{"formula": "CdZn3O4", "sg": "Pmn21", "xc": "r²SCAN+rVV10", "volume [Å3/atom]": 12.7}
{"formula": "Fe9O10", "sg": "P-1", "xc": "r²SCAN+U", "formation energy from the elements [eV/atom]": -1.47}
{"formula": "SrLa3Cr2Ru2O12", "sg": "P1", "xc": "r²SCAN", "net spin moment [μB per atom]": 0.15}
{"formula": "ordered Cs0.5Rb0.5CdCl3", "sg": "Pmn2_1", "xc": "HSE06", "theoretical min. direct gap [eV]": 3.35, "theoretical band gap including spin-orbit coupling [eV]": 3.34}
{"formula": "Rh2BiTe", "sg": "P-6m2", "case": "(10-10) surface", "xc": "RPBE", "ΔE_H (RPBE) [eV]": -0.41, "CO adsorption energy (RPBE) [eV]": -1.51, "ΔE(*H) − ΔE(*CO) (GGA-RPBE) [eV]": 1.10}
{"formula": "V3W2Re2Os2Al", "sg": "I4/mmm", "xc": "r²SCAN", "theoretical band-gap energy [eV]": 0.00}
{"formula": "Cs2SnF4", "sg": "I4/mmm", "xc": "r²SCAN", "G [GPa]": 12, "tensile modulus [GPa]": 31}
{"formula": "Ni6HgIn", "sg": "P-6m2", "case": "(10-10) surface", "xc": "RPBE", "remark": "relaxed again to a volume 8% larger than its try's", "ΔE_H (RPBE) [eV]": -0.46, "OH adsorption energy (RPBE) [eV]": 0.24, "ΔE(*H) − ΔE(*OH) (GGA-RPBE) [eV]": -0.70}